Calculations on Be1 Cd3 Te4 (I-42m) ([100], [001] shear strain component = +2.25%) with HSE06 yield a mean distance to the nearest neighbour of 2.601 Å, a shortest distance from Cd to its first shell of neighbours of 2.820 Å and a longest distance from Cd to its first shell of neighbours of 2.862 Å.
Calculations on Cr1 F6 Pt1 (P-31c) (in the unit cell of CoPtF6) with r2SCAN yield a mean distance to the nearest neighbour of 1.923 Å and a mean distance from the Cr site to its 6 nearest neighbours of 1.904 Å.
Calculations on Br1 O6 Rh1 Sr1 (P312) with HSE06 (remark: doubtful: two programs disagree under PBEsol) yield a mean distance to the nearest neighbour of 1.903 Å and a mean distance from the Br site to its 6 nearest neighbours of 1.805 Å.
Calculations on In1 Se2 Y1 (Cmme) (in the unit cell of InYS2) with r2SCAN yield a mean distance to the nearest neighbour of 2.959 Å and a mean distance from the Se site to its 7 nearest neighbours of 2.997 Å.
With HSE06, we obtain for Ba1 Ga4 O7 (Pmn21) (under biaxial strain of +1% in the (001) plane, other dimensions fixed) a mean distance to the nearest neighbour of 1.885 Å, a shortest distance from O to its first shell of neighbours of 1.811 Å and a longest distance from O to its first shell of neighbours of 1.895 Å.
With HSE06+D3, we obtain for Ga1 H1 S1 (Amm2) (in the unit cell of GaSF) a mean distance to the nearest neighbour of 1.761 Å and a mean distance from the H site to its first shell of neighbours of 1.533 Å.
Calculations on ordered Be3Cd0.5Hg0.5Se4 (F-43m) (in the unit cell of Be6CdHgS8) with HSE06 yield a mean distance to the nearest neighbour of 2.193 Å and a mean distance from the Se site to its first shell of neighbours of 2.197 Å.
With r2SCAN, we obtain for Hf4Zr2FeAs2 (Amm2) (-3% uniaxial strain along [010], other dimensions held) a mean distance to the nearest neighbour of 2.689 Å, a shortest distance from Zr to its first shell of neighbours of 2.537 Å and a longest distance from Zr to its first shell of neighbours of 2.537 Å.
Calculations on Mg2PdO3 (Immm) (+6.75% shear strain between [100] and [010]) with r2SCAN yield a mean distance to the nearest neighbour of 2.089 Å, a shortest distance from O to its first shell of neighbours of 2.058 Å and a longest distance from O to its first shell of neighbours of 2.281 Å.
With r2SCAN, we obtain for La1 Pb1 Ru1 (P4/nmm) (in the unit cell of LaRuGe) a mean distance to the nearest neighbour of 2.806 Å and a mean distance from the Pb site to its 4 nearest neighbours of 2.681 Å.
With PBEsol, we obtain for FePd4Au (Pmmm) (spins up-up-down-down) a mean distance to the nearest neighbour of 2.670 Å.
With r2SCAN, we obtain for Pd2Pt2Ni3 (Cmmm) (on the lattice of Co2Pt2Ni3) a mean distance to the nearest neighbour of 2.331 Å and a mean distance from the Pd site to its 11 nearest neighbours of 2.644 Å.